Computed values

Calculations on Pd$_{2}$Pt (I4/mmm) with DFT (PBE) yield a density of 14.68 g/cm³, a mean distance to the nearest neighbour of 2.791 Å, a lattice constant a of 2.791 Å, a lattice constant c of 11.85 Å and a mean distance from the Pd site to its 12 nearest neighbours of 2.792 Å.